Compound & Case & Method & Result \\
\hline
gaseous ZrCpBr & name: bromo(cyclopentadienyl)zirconium & ωB97M-V//ωB97X-D3(BJ) & energy change of the cation on relaxation from the neutral geometry -0.03 eV \\
gaseous PO(OH) & name: hydroxooxophosphorus & ωB97M-V//ωB97X-D3(BJ) & energy change of the cation on relaxation from the neutral geometry -0.21 eV \\
gaseous Ga(PH3) & name: (phosphine)gallium & ωB97M-V//ωB97X-D3(BJ) & energy change of the cation on relaxation from the neutral geometry -0.16 eV; anion relaxation energy (E_relaxed − E_neutral geometry) -0.09 eV \\
gaseous GaMeI2 & name: diiodo(methyl)gallium & ωB97M-V//ωB97X-D3(BJ) & energy change of the cation on relaxation from the neutral geometry -0.57 eV; anion relaxation energy (E_relaxed − E_neutral geometry) -1.35 eV \\
gaseous WCpH & name: (cyclopentadienyl)hydridotungsten & ωB97M-V//ωB97X-D3(BJ) & energy change of the cation on relaxation from the neutral geometry -0.24 eV; anion relaxation energy (E_relaxed − E_neutral geometry) -0.02 eV \\
gaseous B2Cl4 & name: diboron tetrachloride & ωB97M-V//ωB97X-D3(BJ) & energy change of the cation on relaxation from the neutral geometry -0.74 eV; anion relaxation energy (E_relaxed − E_neutral geometry) -1.57 eV \\
gaseous AlMe(NCO) & name: (isocyanato)(methyl)aluminium & ωB97M-V//ωB97X-D3(BJ) & energy change of the cation on relaxation from the neutral geometry -0.96 eV; anion relaxation energy (E_relaxed − E_neutral geometry) -0.37 eV \\
gaseous ZrH2Cl2 & name: dichlorodihydridozirconium & ωB97M-V//ωB97X-D3(BJ) & ΔE for cation relaxation from the neutral equilibrium structure to a rearranged structure -2.92 eV; anion relaxation energy (E_relaxed − E_neutral geometry) -0.29 eV \\
gaseous W(OH)4 & name: tetrahydroxotungsten & ωB97M-V//ωB97X-D3(BJ) & energy change of the cation on relaxation from the neutral geometry -0.68 eV \\
gaseous SiH2(OH2) & name: aquadihydridosilicon & ωB97M-V//ωB97X-D3(BJ) & energy change of the cation on relaxation from the neutral geometry -0.74 eV \\
gaseous C(OH) & name: hydroxocarbon & ωB97M-V//ωB97X-D3(BJ) & energy change of the cation on relaxation from the neutral geometry -0.58 eV \\
gaseous TeI2 & name: tellurium diiodide & ωB97M-V//ωB97X-D3(BJ) & energy change of the cation on relaxation from the neutral geometry 0.00 eV; anion relaxation energy (E_relaxed − E_neutral geometry) -1.23 eV \\